| crystal | space group | functional | remark | result |
|---|---|---|---|---|
| Nb3Se4 | P63/m | r2SCAN meta-GGA | - | mean Bader charge (Nb) 1.24 e; mean Bader charge (Se) -0.93 e |
| Ba2Ni3Fe8Sb2O22 | C2/m | r2SCAN+U | - | mean Bader basin volume (Ba) 22.9 Å³; mean Bader basin volume (Ni) 9.9 Å³; mean Bader basin volume (Fe) 8.0 Å³; mean Bader basin volume (Sb) 9.2 Å³; mean Bader basin volume (O) 12.6 Å³ |
| Y6AuSe2S3 | C2/m | r2SCAN meta-GGA | metallic, and in good metals electrons carry most of the heat | bulk over shear modulus 1.73; longitudinal sound speed 4.92 km/s; transverse sound speed 2.81 km/s; mean sound speed 3.13 km/s; Debye temperature 328 K; minimum lattice thermal conductivity 0.73 W/(m K) |
| Y5Ga2Bi | I4/mcm | r2SCAN meta-GGA | - | states at Fermi level with spin-orbit coupling 0.71 per eV per atom |
| Y4O4Te3 | Amm2 | r2SCAN meta-GGA | - | energy above hull 105 meV/atom; cohesive energy 6.00 eV/atom; density 5.96 g/cm³; formation energy with spin-orbit coupling -2.850 eV/atom |
| Ba3CmSe7 | Imm2 | r2SCAN+rVV10 | - | computed band gap 0.00 eV |
| Sr4HfZr3O12 | P-1 | r2SCAN meta-GGA | - | elastic constant (C44) 95.3 GPa; elastic constant (C55) 89.2 GPa; elastic constant (C66) 95.3 GPa; elastic constant (C14) 0.1 GPa; elastic constant (C15) -0.2 GPa; elastic constant (C16) 0.0 GPa |
| sodium bichromate | P-1 | r2SCAN with spin–orbit coupling | - | valence spin splitting 0.00 meV; valence spin splitting coefficient α 0.00 eV Å; conduction spin splitting 0.00 meV; conduction spin splitting coefficient α 0.00 eV Å |